First-principles data

amorphous In-Ga-Zn oxide (In:Ga:Zn = 1:3:2), O atom (bonded to 3 Ga; 3.09 Å from the defect) at an O vacancy (charge +2; the missing O was bonded to 1 In, 1 Ga and 1 Zn; nearest metals In at 2.2 Å, Ga at 2.5 Å, Zn at 2.7 Å, Zn at 3.0 Å and Ga at 3.8 Å)
functional: LAK on r2SCAN geometries
remark: such values missed their lab check; a learned potential made the glass; includes a lasting rearrangement of the glass
nuclear quadrupole coupling constant C_Q of ¹⁷O: 5.49 MHz

unmodified WO3(001) in the monoclinic phase, ordered monolayer of the phosphonic acid C18H39O3P (R-PO(OH)2 → RPO3H* + H*, R = octadecyl, H* on a surface anion), packing density 1.84 molecules/nm², 1 per supercell
functional: r2SCAN+rVV10 on rev-vdW-DF2 geometries
remark: this kind of calculation missed its lab check; such changes were mostly too negative; protons moved, so the layer isn't quite the equation's product
work function shift relative to the uncoated surface, from the vacuum potential step in the absence of band bending: -1.13 eV

the aqueous equilibrium [GeF(OH)3(H2O)] + HF ⇌ [GeF2(OH)2(H2O)2]
functional: ωB97M-V/SMD//B3LYP-D4 with 12 explicit outer waters
remark: not checked against measurements, and ωB97M-V/SMD's mean absolute error on binding constants is 1.8 log units
log K value for the reaction at 25 °C: 1.2
standard molar Gibbs energy of reaction at 25 °C: -7.1 kJ/mol

wurtzite AlN doped with 33.3% In on the cation sites, (0001) film, +3% biaxial strain, one Al32In16N48 SQS
functional: r2SCAN+rVV10
average Born effective charge of Al perpendicular to the c axis: 2.60 e
mean transverse (Born) effective charge Z*T of Al for displacement and polarization along c: 2.72 e
average Born effective charge of In perpendicular to the c axis: 2.73 e
mean transverse (Born) effective charge Z*T of In for displacement and polarization along c: 2.99 e
average Born effective charge of N perpendicular to the c axis: -2.64 e
mean transverse (Born) effective charge Z*T of N for displacement and polarization along c: -2.81 e

gaseous RuMe(CO)2, name: dicarbonyl(methyl)ruthenium
functional: binary-encounter-Bethe (BEB) theory on Hartree-Fock orbitals with an ωB97M-V threshold
remark: not checked against measurements; Hartree-Fock's electronic state may differ from DFT's
electron-impact TICS at 10 eV: 0.118 Å²
electron-impact TICS at 12 eV: 0.710 Å²
electron-impact TICS at 15 eV: 1.96 Å²
electron-impact TICS at 20 eV: 4.44 Å²
electron-impact TICS at 30 eV: 8.61 Å²
electron-impact TICS at 50 eV: 12.3 Å²

ferroelectric orthorhombic (Pca2_1) Hf0.25Zr0.75O2 with 4.69% uncompensated oxygen vacancies (per O site), zero stress, one Zr24Hf8O61 SQS supercell, coherent switching path through the t-phase
functional: r2SCAN+rVV10
mean anion displacement relative to the cations: 0.631 Å
average effective charge carried by an anion during switching: -1.97 e

reaction Al(Cp)* → Al* + (Cp)* on Al/Ir-terminated IrAl(110)
functional: rev-vdW-DF2
dTS(Al-C), breaking bond: 3.20 Å
abs(ν_imag) at the TS, rigid slab: 35 cm⁻¹
net Bader charge of the adsorbate at the transition state: 0.84 e
zero-point energy contribution to the forward activation barrier: -0.07 eV

IrO(hfac)* on Ir(211), hfac: hexafluoroacetylacetonate
functional: rev-vdW-DF2
remark: this method missed its lab check
reaction energy of formation from solid iridium and the gases H2O, CH4, HF and H2: 8.66 eV

a free-standing (110) film of 10 cation layers cut from rock salt (Fm-3m) MgO, 2×2 cell, with 3 H2O taken up on each face per 50 Å² cell
functional: one-shot HSE06 on r2SCAN+rVV10 orbitals and geometries
remark: not checked against measurements; sensitive to the arrangement of H; the k-mesh can miss a band edge
surface ionization potential on the side where the vacuum level lies higher: 6.36 eV
ionisation energy on the lower-vacuum-level side: 6.22 eV
electron affinity χ on the side with the higher vacuum level: 1.20 eV
lower-vacuum-level-side electron affinity: 1.06 eV
calculated band gap (counting any surface states): 5.2 eV

Zr2Si (space group I4/mcm), stoichiometric crystal
functional: RPBE + transition-state theory with r2SCAN vibrations
remark: the same calculation in r2SCAN missed its lab check on diffusion in compounds; a lower path may exist
in-plane (basal) diffusion activation energy Q of Si at 300 °C (net atomic transport, not tracer): 5.07 eV
log10 D of Si (D in cm²/s, net transport, not tracer) at 100 °C, perpendicular to the c axis: -68.0
log10 D of Si (D in cm²/s, net transport, not tracer) at 300 °C, perpendicular to the c axis: -44.1
log10 D of Si (D in cm²/s, net transport, not tracer) at 400 °C, perpendicular to the c axis: -37.5

elemental ruthenium (space group P63/mmc), substitutional In on the Ru site at the maximum of the generalized stacking fault energy (GSFE) curve for 1/3[1-100] slip on the (0001) plane
functional: DFT-r2SCAN
remark: not checked against measurements; the reference site may not be converged
ΔE_seg (site adjacent to the fault plane, nearest position, negative = segregation favored): -0.857 eV
Δγ per 1% of sites (dilute random solution estimate): -36.1 mJ/m²

an O vacancy in amorphous In-Ga-Zn oxide (In:Ga:Zn = 1:3:6), mean over sites
functional: DFT-r2SCAN
remark: a learned potential made the glass; not checked against measurements; the RPA puts such levels lower in energy; some of its traps are shallow in r2SCAN, and may ionise in a larger cell
(2+/0) thermodynamic transition level below the conduction band edge: -0.14 eV
energy of the conduction band minimum relative to the (+2/0) transition level, after any downhill hop at each charge: -0.20 eV
+2/0 charge transition level below the conduction-band edge, without any site change between charge states: 0.00 eV